DFT results

According to HSE06, rhombohedral Cd$_4$SSe$_3$ (#160) has a calculated minimum direct band gap of 1.535 eV.

At the LC-ωPBE level, tetragonal Pb$_4$SeTe$_3$ (#123) ((110) in-plane biaxial strain of +3%) shows a calculated minimum direct band gap of 4.761 eV.

At the PET-MAD-S 1.6 (machine-learned potential) level, zincblende gallium antimonide shows a cell volume per atom of 29 Å³/atom.

At the PET-OMAD-S+D3(BJ) (machine-learned potential) level, H2AlCl5 (P1) shows a ΔE$_f$ of -1.1 eV/atom.

At the SCAN+rVV10 level, tetragonal Ti$_2$MoAl$_5$ (#139) shows a mean density of states in a window of roughly ±0.2 eV centred on E$_F$ of 0.572 states/eV per atom.

According to HSE06, hexagonal SrCdOTe (#186) has a ΔE$_f$ of -1.6 eV/atom.

At the r2SCAN level, orthorhombic W$_2$Co$_3$Al (#65) ((001) in-plane biaxial strain of -1.2%) shows a mean density of states in a window of roughly ±0.2 eV centred on E$_F$ of 0.679 states/eV per atom, a strain energy of 5.573 meV atom⁻¹ and a mean in-plane stress (negative in compression) of -5.843 GPa.

According to PBEsol+SOC, tetragonal Cu$_2$FeCl$_4$ (#121) has a net magnetization of 0.0 μB per atom.

According to MACE-MPA-0 (machine-learned potential), tetragonal PtNi$_2$Pb (#119) has a Hill shear modulus of 28.20 GPa, a VRH-averaged elastic modulus E of 79.38 GPa, an elastic constant C$_{11}$ of 167.7 GPa, an elastic constant C$_{12}$ of 138.3 GPa, an elastic constant C$_{13}$ of 122.5 GPa and an elastic constant C$_{33}$ of 183.2 GPa.

According to r2SCAN, tetragonal Co$_2$AgSi$_2$ (#127) has a calculated band-gap energy of 0.0 eV.

At the HSE06 level, beta-TaNO (under biaxial strain of +1.6% in the (010) plane, other dimensions fixed) shows a calculated band-gap energy of 3.1 eV. Experiment gives unstrained TaNO (P21/c) a band gap of 2.5 eV.

At the PBE0-1/3 level, triclinic PbB$_2$ZrS$_3$O$_3$ (#1) shows a cell volume per atom of 18 Å³/atom.